Computed values

## triclinic Fe7Ti5O18 [No. 1]
r²SCAN+U results
bulk modulus B: 189 GPa

## cubic NaPF6 [No. 225], (100)-oriented surface
r2SCAN meta-GGA results
ionization potential (IP): 9.84 eV

## orthorhombic NaCuS2 [No. 58], (010)-oriented surface
r²SCAN+rVV10 results
ionization potential (IP): 6.22 eV

## cubic Rb3HTe [No. 221]
r²SCAN+rVV10 results
volume per atom: 34.1 Å^3/atom